* PbCdSn2Sb4 (I-4): HSE06 ΔH<sub>f</sub> 0.05 eV per atom
* Cu<sub>3</sub>Ir (No. 139): PBEsol average volume per atom 12.1 Å³ per atom
* Ni<sub>2</sub>Si<sub>2</sub>Zr (No. 139), -0.75% (110) biaxial strain: PET-OMat-S (machine-learned potential) elastic strain energy 1.338 meV atom⁻¹, mean biaxial stress (tension positive) -2.059 GPa
* Nb<sub>3</sub>Ru (No. 223): r2SCAN (remark: doubtful) density of states within about 0.4 eV of the Fermi energy 0.670 states/eV per atom